DFT results

Q: What does r2SCAN+D3(BJ) give for ordered KSnSe₂.₅S₀.₅ (space group P1, No. 1)?
A: The harmonic mean of the directional hole effective masses is 1.269 m₀ and the mixing energy relative to KSnS₃ and KSnSe₃ in the P1̄ structure is 9.947 meV/atom.

Q: What does LMBJ give for BeHgCdS3 (space group Imm2)?
A: The harmonic mean of the directional hole effective masses is 0.555 m₀.

Q: What does vdW-DF3-opt1 give for silver zinc indium sulfide (AgZnInS₃) (space group Cm, No. 8) (remark: doubtful)?
A: The harmonic mean of the directional hole effective masses is 0.995 m₀.

Q: What does PBEsol give for ordered Cs₀.₅Rb₀.₅I₀.₂₅Br₀.₇₅ (space group Cm, No. 8)?
A: The harmonic mean of the directional hole effective masses is 1.352 m₀, the G_VRH is 5.42 GPa, the isotropic Young's modulus in the Voigt–Reuss–Hill (VRH) scheme is 14.12 GPa, the ω_max(Γ) of the simulation cell is 88.20 cm⁻¹, the mixing energy relative to CsRbBr₂ and CsRbI₂ in the P6̄m2 structure is 5.657 meV/atom and the Poisson's ratio νH in the Hill approximation is 0.303.

Task: estimate the MS1 result for the Rb-K-Au-Bi compound RbK₄AuBi₂ (space group R3̄m, No. 166).
Answer: harmonic mean of the directional hole effective masses 0.644 m₀

Task: estimate the LDA result for KLiMg3O4 (space group Cm).
Answer: harmonic mean of the directional hole effective masses 1.332 m₀

Q: What does optB88-vdW give for magnesium cadmium zinc selenide (Mg₂Cd₃ZnSe₆) (space group P4̄m2, No. 115)?
A: The harmonic mean of the directional hole effective masses is 0.295 m₀.

Task: estimate the rev-vdW-DF2 result for silver zinc aluminum sulfide (AgZnAlS₃) (space group Cm, No. 8).
Answer: harmonic mean of the directional hole effective masses 1.205 m₀

Task: estimate the r2SCAN+D4 result for ordered Sr₀.₂₅Ca₀.₇₅O (space group P4̄3m, No. 215) (remark: doubtful).
Answer: harmonic mean of the directional hole effective masses 3.271 m₀

Q: What does PBEsol+D3(BJ) give for LaHTe₂ (space group P2₁/m, No. 11) (remark: doubtful)?
A: The harmonic mean of the directional hole effective masses is 0.688 m₀.

Q: What does LDA give for TlSbBr₆ (space group C2/m, No. 12) (remark: doubtful)?
A: The harmonic mean of the directional hole effective masses is 1.278 m₀.

Task: estimate the GLLB-SC result for SrMg₂SbBi (space group P3m1, No. 156).
Answer: harmonic mean of the directional hole effective masses 0.221 m₀

Q: What does PBEsol give for half-Heusler BiFeNb?
A: The harmonic mean of the directional hole effective masses is 0.947 m₀, the G_VRH is 62.09 GPa, the isotropic Young's modulus in the Voigt–Reuss–Hill (VRH) scheme is 165.4 GPa, the single-crystal elastic constant C11 is 300.5 GPa and the single-crystal elastic constant C12 is 95.25 GPa.

Task: estimate the PBEsol result for ordered Mg₀.₅Cd₀.₅SnO₃ (space group R3, No. 146).
Answer: harmonic mean of the directional hole effective masses 1.891 m₀, G_VRH 77.49 GPa, isotropic Young's modulus in the Voigt–Reuss–Hill (VRH) scheme 201.3 GPa, single-crystal elastic constant C11 290.7 GPa and single-crystal elastic constant C12 131.2 GPa

Task: estimate the r2SCAN+D3(BJ) result for LiYSTe (space group R3̄m, No. 166).
Answer: harmonic mean of the directional hole effective masses 0.634 m₀

Task: estimate the r2SCAN+D4 result for ordered KNa₀.₅Li₀.₅Te₀.₅Se₀.₅ (space group I2₁2₁2₁, No. 24) (remark: doubtful).
Answer: harmonic mean of the directional hole effective masses 0.861 m₀